DFT results

Calculations on a randomly substituted solid solution of Pd0.25Rh0.75Te (P6_3/mmc) with r2SCAN yield an energy of mixing of 3.2 meV per atom, an interaction parameter Ω of 0.034 eV per shared site, a mass per unit volume of 9.39 g/cm³ and an excess volume relative to Vegard's law of 0.2 %.
With r2SCAN, we obtain for a randomly substituted solid solution of V0.75Hf0.25B2 (P6/mmm) an energy of mixing of 64.6 meV per atom, an interaction parameter Ω of 1.033 eV per shared site, a mass per unit volume of 6.93 g/cm³ and an excess volume relative to Vegard's law of 1.0 %.
Calculations on a randomly substituted solid solution of Cu0.375Ag0.625AlSe2 (I-42d) with r2SCAN yield an energy of mixing of 8.6 meV per atom, an interaction parameter Ω of 0.147 eV per shared site, a mass per unit volume of 4.89 g/cm³ and an excess volume relative to Vegard's law of -0.1 %.
Calculations on a random alloy of Ga0.933Mn0.067Sb (F-43m) with r²SCAN+rVV10 yield an energy of mixing of 2.9 meV per atom, an interaction parameter Ω of 0.092 eV per shared site, a net spin moment m_s of 0.14 μB per atom, a mass per unit volume of 5.55 g/cm³ and an excess volume relative to Vegard's law of 0.1 %.